PBE0-D3(BJ) on r²SCAN+rVV10 geometries predicts that the reaction Si-O + HF → Si-F + H-O of one molecule with one Si-O bond in a-SiO_x with x = 1.5 (simulation cell: Si44O66) (single site selected for low ETS, d(Si–O) = 1.65 Å, θ(Si–O–Si) = 136°, attacked Si bonded to 3 O + 1 Si, leaving O to 2 Si) (remark: not checked against measurements; the glass is a bond-switching model) has an energy of the molecule beside the bond before it reacts (relative to the free gas and the empty glass) of -0.34 eV.
PBE0-D3(BJ) on r²SCAN+rVV10 geometries predicts that the reaction Si-Si + HF → Si-F + H-Si of one molecule with one Si-Si bond in hydrogenated amorphous silicon carbide (a-SiC:H, 42 at.% H, Si40C44H60 cell) (local environment of one typical 2.21 Å bond: 1 H, 2 C and 1 Si around the attacked Si, 3 C and 1 Si around the departing Si, with angles of 88°, 100° and 115° to the bond at the latter) (remark: not checked against measurements; the glass is a bond-switching model) has an energy of the molecule beside the bond before it reacts (relative to the free gas and the empty glass) of -0.32 eV.
PBE0-D3(BJ) on r²SCAN+rVV10 geometries predicts that the reaction Si-O + HF → Si-F + H-O of one molecule with one Si-O bond in amorphous SiO2 with one OH group to six Si (modelled as Si36O75H6) (at one 1.62 Å bond picked for a low product, with the attacked Si bonded to 4 O, and the leaving O to 2 Si at an angle of 138° to the bond) (remark: not checked against measurements; the glass is a bond-switching model) has an energy of the molecule beside the bond before it reacts (relative to the free gas and the empty glass) of -0.48 eV.
PBE0-D3(BJ) on r²SCAN+rVV10 geometries gives the reaction B-O + H2O → B-OH + H-O of one molecule with one B-O bond in borosilicate glass with a 4:15 molar ratio of boron to silicon (model composition Si30B8O72) (for one 1.37 Å B–O bond selected for low product energy, attacked B coordinated by 3 O, leaving O by 2 B, B–O–B angle 130°) (remark: not checked against measurements; the glass is a bond-switching model) an energy of the molecule beside the bond before it reacts (relative to the free gas and the empty glass) of -0.43 eV.
r²SCAN on r²SCAN+rVV10 geometries gives the reaction Si-O + H2O → Si-OH + H-O of one molecule with one Si-O bond in vitreous ZrSiO4 (local environment of one typical 1.67 Å bond: 4 O around the attacked Si, 1 Si and 2 Zr around the leaving O, whose remaining bonds make 126° and 129° with that bond) (remark: not checked against measurements; a learned potential made the glass; other bonds change too; the search is unsure in glasses with a metal) an energy of the molecule beside the bond before it reacts (relative to the free gas and the empty glass) of -0.91 eV.
r²SCAN on r²SCAN+rVV10 geometries predicts that the reaction Si-CH3 + HF → Si-F + CH4 of one molecule with one Si-CH3 bond in porous methylated silica glass (SiCOH) containing two CH3 groups per three Si (modeled by Si27C18O45H54) (single site chosen for a low-energy product: bond length 1.84 Å, Si under attack with 3 O and 1 C neighbors, departing C with 3 H and 1 Si neighbors and angles to the bond of 109°, 111° and 113°) (remark: not checked against measurements; the glass is a bond-switching model) has an energy of the molecule beside the bond before it reacts (relative to the free gas and the empty glass) of -0.08 eV.
PBE0-D3(BJ) on r²SCAN+rVV10 geometries gives the reaction Si-C + H2O → Si-OH + H-C of one molecule with one Si-C bond in amorphous hydrogenated silicon carbonitride (a-SiCN:H) containing 39 at.% hydrogen (Si36N22C28H54 model) (attack at Si bearing 1 H, 1 N and 2 C, on one 1.89 Å bond picked for its low-lying product, the leaving C linked to 1 H and 3 Si at 90°, 110° and 146° to the bond) (remark: not checked against measurements; the glass is a bond-switching model) an energy of the molecule beside the bond before it reacts (relative to the free gas and the empty glass) of -0.39 eV.
rev-vdW-DF2 on r²SCAN+rVV10 geometries gives the reaction Si-Si + H2 → Si-H + H-Si of one molecule with one Si-Si bond in a-Si:H with 10 at.% H (H12Si108 model) (at one reaction site screened for a low transition-state energy, with a 2.34 Å bond, first shell of attacked Si: 4 Si, of leaving Si: 4 Si at 93°, 104° and 139° from that bond) (remark: not checked against measurements; a learned potential made the glass; some cells of the glass have a lower form) an energy of the molecule beside the bond before it reacts (relative to the free gas and the empty glass) of 0.25 eV.
r²SCAN on r²SCAN+rVV10 geometries predicts that the reaction Si-N + NH3 → Si-NH2 + H-N of one molecule with one Si-N bond in vitreous Hf2Si2O5N2 (at one 1.78 Å bond picked for a low transition state and for a low product, with the attacked Si bonded to 3 O and 1 N, and the leaving N to 3 Si at angles of 116° and 120° to the bond) (remark: not checked against measurements; a learned potential made the glass; the search is unsure in glasses with a metal) has an energy of the molecule beside the bond before it reacts (relative to the free gas and the empty glass) of 0.15 eV.
r²SCAN+rVV10 gives the reaction Si-O + H2O → Si-OH + H-O of one molecule with one Si-O bond in amorphous SiOCN with 11% H (modelled as Si40O40N18C10H14) (at one 1.63 Å bond picked as typical, with the attacked Si bonded to 2 O, 1 N and 1 C, and the leaving O to 2 Si at an angle of 126° to the bond) (remark: not checked against measurements; the glass is a bond-switching model) an energy of the molecule beside the bond before it reacts (relative to the free gas and the empty glass) of -0.80 eV.
PBE0-D3(BJ) on r²SCAN+rVV10 geometries gives the reaction Si-O + H2O → Si-OH + H-O of one molecule with one Si-O bond in low-k organosilicate glass (SiCOH) with a 1:3 CH3:Si ratio (Si30C10O55H30 supercell) (attack on Si bonded to 4 O, cleaving one typical 1.6 Å bond to O that bridges 2 Si at 145°) (remark: not checked against measurements; the glass is a bond-switching model) an energy of the molecule beside the bond before it reacts (relative to the free gas and the empty glass) of -0.28 eV.
PBE0-D3(BJ) on r²SCAN+rVV10 geometries gives the reaction Si-O + HF → Si-F + H-O of one molecule with one Si-O bond in phosphosilicate glass with one P to eight Si (modelled as Si32P4O74) (at one 1.63 Å bond picked for a low transition state, with the attacked Si bonded to 4 O, and the leaving O to 2 Si at an angle of 127° to the bond) (remark: not checked against measurements; the glass is a bond-switching model) an energy of the molecule beside the bond before it reacts (relative to the free gas and the empty glass) of -0.40 eV.
r²SCAN on r²SCAN+rVV10 geometries gives the reaction Si-O + H2 → Si-H + H-O of one molecule with one Si-O bond in BPSG with an atomic ratio B:P:Si = 3:2:14 (modeled as Si28B6P4O75) (one site chosen for a low-lying TS, d(Si–O) = 1.6 Å, ∠Si–O–Si = 149°, 4 O on the attacked Si, 2 Si on the leaving O) (remark: not checked against measurements; the glass is a bond-switching model) an energy of the molecule beside the bond before it reacts (relative to the free gas and the empty glass) of 0.22 eV.
rev-vdW-DF2 on r²SCAN+rVV10 geometries predicts that the reaction Si-O + NH3 → Si-NH2 + H-O of one molecule with one Si-O bond in carbon-doped oxide (SiCOH) with one CH3 per Si (amorphous Si22C22O33H66 model) (one 1.65 Å bond screened for low saddle-point and product energies, nearest neighbours 3 O plus 1 C for the attacked Si and 2 Si for the leaving O, whose bond angle is 128°) (remark: not checked against measurements; the glass is a bond-switching model) has an energy of the molecule beside the bond before it reacts (relative to the free gas and the empty glass) of -0.18 eV.